Calculated properties

the reaction Ru(MeCp)2* → Ru(cyclo[C(CH2)CHCHCHCH])(MeCp)* + H* on Ru(0001) was studied in harmonic transition-state theory on rev-vdW-DF2 (remark: this method missed its lab check on barriers), where its log10 of the forward rate constant in s⁻¹ (200 °C) equals 9.8, its log10 of the forward rate constant in s⁻¹ (300 °C) equals 10.5, its log10 of the forward rate constant in s⁻¹ (400 °C) equals 10.9, its log10 of the backward rate constant in s⁻¹ (300 °C, per site at unit coverages) equals -7.2 and its log10 of the reaction probability per collision from the gas (300 °C) equals 0.0.
the dissociation of adsorbed CH3CH(CH3)OH into adsorbed CH3CH(CH3)O and H on Rh(111) was studied in harmonic transition-state theory on rev-vdW-DF2 (remark: this method missed its lab check on barriers), where its log10 of the forward rate constant in s⁻¹ (200 °C) equals 6.6, its log10 of the forward rate constant in s⁻¹ (300 °C) equals 7.7, its log10 of the forward rate constant in s⁻¹ (400 °C) equals 8.5, its log10 of the backward rate constant in s⁻¹ (300 °C, per site at unit coverages) equals 4.7 and its log10 of the reaction probability per collision from the gas (300 °C) equals -2.0.
Within harmonic transition-state theory on optB88-vdW//rev-vdW-DF2, the reaction SiH2N(C(CH3)(NCH(CH3)2))(CH(CH3)2)* → SiHN(C(CH3)(NCH(CH3)2))(CH(CH3)2)* + H* on Si-terminated CoSi2(111) (remark: the same calculation in rev-vdW-DF2 missed its lab check on barriers) is found to have a log10 of the forward rate constant in s⁻¹ (200 °C) of 6.9, a log10 of the forward rate constant in s⁻¹ (300 °C) of 7.9, a log10 of the forward rate constant in s⁻¹ (400 °C) of 8.7 and a log10 of the backward rate constant in s⁻¹ (300 °C, per site at unit coverages) of 7.0.
Within harmonic transition-state theory on RPBE//rev-vdW-DF2, the reaction CH3CHC(O)CCHC* + O* → CH2CHC(O)CCHC* + OH* on the Mo(110) surface is found to have a log10 of the forward rate constant in s⁻¹ (200 °C, per site at unit coverages) of -1.5, a log10 of the forward rate constant in s⁻¹ (300 °C, per site at unit coverages) of 1.0, a log10 of the forward rate constant in s⁻¹ (400 °C, per site at unit coverages) of 2.7 and a log10 of the backward rate constant in s⁻¹ (300 °C, per site at unit coverages) of 7.9.